Simulation summary

Ti2PdCoZn2In2 (P-4m2) was studied in r2SCAN meta-GGA, where its mass per unit volume equals 8.302 g/cm³, its mean nearest-neighbor separation equals 2.696 Å, its lattice parameter a equals 4.403 Å, its lattice constant c equals 6.412 Å and its mean Co-site bond distance (CN = 8) equals 2.684 Å.

rhombohedral ordered PbCdS0.5Se1.5 (R3m, #160) (fixed Sn2Cd2SSe3 cell) was studied in HSE06 hybrid DFT, where its calculated bandgap equals 0.86 eV.

Within DFT-LDA, rhombohedral In5Ga2P5As2 (R3m, #160) (remark: doubtful: it includes the strain energy of another functional's geometry) is found to have a formation energy of -0.24 eV atom⁻¹.

Within MACE-MPA-0 (machine-learned potential), orthorhombic IrSi2 (Pnnm, #58) is found to have a formation energy of -0.43 eV atom⁻¹.